DFT-r2SCAN predicts that Ru at the fcc Rh Σ5 (210)[001] symmetric tilt GB (one solute per 0.81 nm² of boundary area) (remark: this method missed its lab check) has an impurity segregation energy from substitutional solution in bulk rhodium, energetically most favourable site (negative if bound) of -0.07 eV.